First-principles data

With r2SCAN, we obtain for Pd2Zn5 (space group P4/mbm) a mean atoms-in-molecules (AIM) basin volume for Pd of 17.2 Å³ and a mean atoms-in-molecules (AIM) basin volume for Zn of 14.0 Å³.
Calculations on orthorhombic Cu5Sb (space group Cmmm) with r2SCAN yield a Cu 3d orbital occupancy per atom of 9.8, a mean energy of the filled copper 3d states measured from the Fermi level of -3.19 eV, a Sb 5s orbital occupancy per atom of 1.7, a mean energy of the filled antimony 5s states measured from the Fermi level of -10.11 eV, a Sb 5p orbital occupancy per atom of 4.0 and a mean energy of the filled antimony 5p states measured from the Fermi level of -4.56 eV.
With r2SCAN, we obtain for hexagonal Zn5Bi (space group P6/mmm) a hyperbolic bandwidth of 0.00 eV and a mean imaginary part of the interband dielectric function from 800 to 2500 nm of 68.
Calculations on orthorhombic CaInGa3 (space group Pmn2_1) with r2SCAN yield an In 5s orbital occupancy per atom of 1.1, a mean energy of the filled indium 5s states measured from the Fermi level of -5.88 eV, an In 5p orbital occupancy per atom of 2.2, a mean energy of the filled indium 5p states measured from the Fermi level of -2.96 eV, a Ga 4s orbital occupancy per atom of 1.1 and a mean energy of the filled gallium 4s states measured from the Fermi level of -6.33 eV.
Calculations on orthorhombic Rb3Pd2O4 (space group Cmcm) with r2SCAN yield a shortest Pd–O bond length of 2.00 Å and a shortest Rb–O bond length of 2.76 Å.
With r²SCAN shifted to the HSE06 gap, we obtain for orthorhombic ZnTa2O6 (zinc tantalate) (space group Imm2) a real part of the refractive index for E ∥ a at 589 nm of 2.25, a RI at 589 nm (along b) of 2.23 and a refractive index along the c axis at 589 nm of 2.14.
Calculations on LiLa2TaO6 (space group P21/c) with r²SCAN shifted to the HSE06 gap yield a RI (long-wavelength limit) of 2.06, a high-frequency dielectric constant of 4.23, an optical constant n at 589 nm of 2.10, a static electronic birefringence of 0.032, a Δn(589 nm) of 0.034 and an Abbe number Vd of 38.
With r²SCAN+rVV10 shifted to the HSE06 gap, we obtain for monoclinic NpHBr5 (space group C2/c) a RI (long-wavelength limit) of 1.97, a high-frequency dielectric constant of 3.87, an optical constant n at 589 nm of 2.05, a static electronic birefringence of 0.228, a Δn(589 nm) of 0.261 and a direct absorption edge (α = 1 μm⁻¹) of 2.77 eV.
Calculations on orthorhombic V3Cr3B4 (space group Amm2) with r2SCAN yield a ρλ figure of merit along the worst transport axis of 15.5 ×10⁻¹⁶ Ω m².
With r²SCAN+rVV10, we obtain for rhombohedral La2IrBr (space group R-3m) a D(EF) of 0.33 per eV per atom.
With r2SCAN, we obtain for Ti5Ni7 (space group P-3m1) a volume per atom of 12.8 Å^3/atom.
Calculations on trigonal CeScNi2Ge2 (space group P-3m1) with r2SCAN yield a mean atoms-in-molecules (AIM) basin volume for Ce of 21.4 Å³, a mean atoms-in-molecules (AIM) basin volume for Sc of 10.1 Å³, a mean atoms-in-molecules (AIM) basin volume for Ni of 16.2 Å³ and a mean atoms-in-molecules (AIM) basin volume for Ge of 20.9 Å³.
With r²SCAN+rVV10, we obtain for tetragonal Ca2La4Sb3O2 (space group I4/mmm) an Im ε_inter at ħω = 3 eV of 11 and an Im ε_inter at ħω = 5 eV of 6.6.
Calculations on monoclinic MgSb2S4 (space group C2/m) with r²SCAN+rVV10 shifted to the HSE06 gap yield a RI (long-wavelength limit) of 2.68, a high-frequency dielectric constant of 7.17, an optical constant n at 589 nm of 2.95, a static electronic birefringence of 0.373, a Δn(589 nm) of 0.508 and a direct absorption edge (α = 1 μm⁻¹) of 2.49 eV.
Calculations on hexagonal GdErH2I4 (space group P-6m2) with r²SCAN+rVV10 yield an energy separation to the next valence band of the same spin of 0.23 eV.
With r²SCAN+rVV10, we obtain for triclinic C12H13NO6 (space group P-1) a conduction-band density-of-states effective mass of 7.6 m0, a NC (300 K) of 5.3e+20 cm^-3, an energy separation between the two lowest conduction bands of 0.00 eV, a mh of 10 m0, a hole density-of-states effective mass of 6.9 m0 and a valence-band effective DOS at room temperature of 4.5e+20 cm^-3.
With r²SCAN+rVV10 shifted to the HSE06 gap, we obtain for trigonal RbNaAsH (space group P3m1) an ordinary refractive index at 589 nm of 2.58 and a refractive index along the c axis at 589 nm of 2.27.
Calculations on monoclinic Co2P2O7 (cobalt pyrophosphate) (space group P2_1/c) with r²SCAN+U yield a stiffness coefficient c11 of 185 GPa, a stiffness coefficient c12 of 103 GPa, a stiffness coefficient c13 of 87.1 GPa, a stiffness coefficient c22 of 208 GPa, a stiffness coefficient c23 of 105 GPa and a stiffness coefficient c33 of 139 GPa.
With r2SCAN, we obtain for monoclinic Ca2MgSbO6 (space group P2_1/c) a magnitude of CQ(Mg) of 2.10 MHz, a Mg NQR frequency ν_NQR (highest line) of 0.556 MHz, a Vzz(Sb) of -1.49 ×10²¹ V/m², a quadrupole asymmetry parameter for antimony of 0.33, a magnitude of CQ(Sb) of 19.6 MHz and a Sb NQR frequency ν_NQR (highest line) of 5.75 MHz.
With r2SCAN, we obtain for monoclinic Sr3Mg2Cu4 (space group C2/m) a Cu 3d orbital occupancy per atom of 9.9 and a mean energy of the filled copper 3d states measured from the Fermi level of -2.95 eV.
With r2SCAN, we obtain for Ba2Ga5Sn3 (space group P-4m2) a ΔHf of -0.40 eV atom⁻¹.
With r2SCAN, we obtain for monoclinic Ca2Ni3Ge2 (space group C2/m) a Ca-3d N(EF) per eV per Ca atom of 0.23, a Ni-3d N(EF) per eV per Ni atom of 0.52, a Ge-4s N(EF) per eV per Ge atom of 0.017 and a Ge-4p N(EF) per eV per Ge atom of 0.41.
Calculations on trigonal AgCoPuCl6 (space group P-31c) with r²SCAN+U yield a Co-projected spin moment magnitude from a calculation with spin-orbit coupling of 2.67 Bohr magnetons and a Pu-projected spin moment magnitude from a calculation with spin-orbit coupling of 4.56 Bohr magnetons.
Calculations on ZrTeS (space group P3m1) with r²SCAN+rVV10 yield a ΔHf of -1.42 eV atom⁻¹.
Calculations on monoclinic Sr2Ag6ZnIn (space group C2/m) with r2SCAN yield an Ag 4d orbital occupancy per atom of 9.9, a mean energy of the filled silver 4d states measured from the Fermi level of -4.99 eV, a Zn 3d orbital occupancy per atom of 10, a mean energy of the filled zinc 3d states measured from the Fermi level of -7.52 eV, an In 5s orbital occupancy per atom of 1.5 and a mean energy of the filled indium 5s states measured from the Fermi level of -5.60 eV.
Calculations on SrScAu (space group P4/nmm) with r2SCAN yield a L* value of 74, a CIELAB a* of 4, a b* (CIELAB color) of 2 and a C* (CIELAB color) of 4.
With r2SCAN, we obtain for orthorhombic Mn2CuAl3 (space group Cmmm) a ρλ figure of merit along the worst transport axis of 41.8 ×10⁻¹⁶ Ω m².
Calculations on orthorhombic SrAu3Ga5 (space group Cmcm) with r2SCAN yield a shortest Au–Ga bond length of 2.50 Å, a distance between nearest gallium atoms of 2.64 Å and a shortest Sr–Au bond length of 3.42 Å.
With r²SCAN+U, we obtain for monoclinic Co3V(PO4)4 (space group Pm) a Pugh's ductility index (B/G) of 1.24, a longitudinal elastic wave velocity (vl) of 6.08 km/s, a transverse sound velocity of 3.79 km/s, a vm of 4.18 km/s, a Debye temperature of 555 K and a minimum lattice thermal conductivity κ_min of 1.5 W m-1 K-1.
With r2SCAN, we obtain for tetragonal Ir3GaAl2 (space group P4/mmm) a D(EF) of 0.22 per eV per atom.
Calculations on rhombohedral Mg2NCl (magnesium nitride chloride) (space group R-3m) with HSE06 yield a calculated smallest direct band-gap energy Eg,dir of 3.65 eV and a calculated band gap in the presence of spin-orbit coupling of 3.64 eV.
With r²SCAN+SOC, we obtain for monoclinic K3NaTl2Cl6 (space group C2/m) a spin-orbit-induced spin splitting in the valence band of 0.00 meV, a valence-band spin-splitting coefficient α of 0.00 eV Å, a conduction-band spin splitting Δc of 0.00 meV and a CB spin-splitting coefficient α of 0.00 eV Å.